Calculated properties

Mg5Co9As7 [P-6], at the lattice parameters of Mg5Co9P7 by GGA-PBEsol → density of states within about 0.4 eV of the Fermi level 0.625 states/eV per atom
Lu2CoGa8 [P4/mmm] by GGA-PBE → density of states within about 0.4 eV of the Fermi level 0.354 states/eV per atom
Cr4OSe3Cl4 [Pmm2], on the lattice of Cr4OS3Cl4 by rev-vdW-DF2 → density of states within about 0.4 eV of the Fermi level 0.240 states/eV per atom, spin polarisation near the Fermi level 82.37 %, largest spin moment on one atom 3.051 μB
HgMnSSe [R3m] by PBE+rVV10L → density of states within about 0.4 eV of the Fermi level 0.423 states/eV per atom, largest spin moment on one atom 2.618 μB